First-principles data

With r2SCAN+rVV10, we obtain for the reaction Si-O + NH3 → Si-NH2 + H-O of one molecule with one Si-O bond in densified amorphous SiO<sub>2</sub> network (in the pre-reactive complex for attack at Si in 4-fold O coordination, at a typical 1.61 Å bond to a leaving O that links 2 Si at an angle of 148°) (remark: the glass is a bond-switching model) a distance from the attacked Si to the leaving O of 1.60 Å, a distance from the attacked Si to the molecule's N of 3.13 Å, a distance from the molecule's N to the transferred H of 1.02 Å and a distance from the leaving O to the transferred H of 3.13 Å.
Calculations on the reaction Si-O + H2 → Si-H + H-O of one molecule with one Si-O bond in amorphous MgSiO3 (at one 1.65 Å bond picked for a low transition state, with the attacked Si bonded to 4 O, and the leaving O to 1 Si and 2 Mg at angles of 93° and 113° to the bond, at the transition state) with r2SCAN+rVV10 (remark: a learned potential made the glass; other bonds change too; the highest of 2 saddles) yield a distance from the attacked Si to the leaving O of 1.89 Å, a distance from the attacked Si to the molecule's attacking H of 1.61 Å, a distance from the molecule's attacking H to the transferred H of 1.88 Å and a distance from the leaving O to the transferred H of 0.97 Å.
With r2SCAN+rVV10, we obtain for the reaction Si-O + H2O → Si-OH + H-O of one molecule with one Si-O bond in non-crystalline TiSi<sub>2</sub>O<sub>6</sub> (bond length 1.66 Å, one bond selected for a low transition-state energy, attacked Si (CN: 4 O), leaving O (CN: 1 Si, 1 Ti) at 142° to the Si–O bond, molecule beside the bond, not yet reacted) (remark: a learned potential made the glass; other bonds change too) a distance from the attacked Si to the leaving O of 1.73 Å, a distance from the attacked Si to the molecule's O of 1.84 Å, a distance from the molecule's O to the transferred H of 0.99 Å and a distance from the leaving O to the transferred H of 2.26 Å.
Calculations on the reaction Si-O + CH3OH → Si-OCH3 + H-O of one molecule with one Si-O bond in P-doped amorphous SiO2 (PSG) with eight Si atoms for every P atom (simulation cell Si<sub>32</sub>P<sub>4</sub>O<sub>74</sub>) (at one 1.63 Å bond picked for a low transition state and for a low product, with the attacked Si bonded to 4 O, and the leaving O to 2 Si at an angle of 126° to the bond, in the product) with r2SCAN+rVV10 (remark: the glass is a bond-switching model) yield a distance from the attacked Si to the leaving O of 3.26 Å, a distance from the attacked Si to the molecule's O of 1.63 Å, a distance from the molecule's O to the transferred H of 1.76 Å and a distance from the leaving O to the transferred H of 0.98 Å.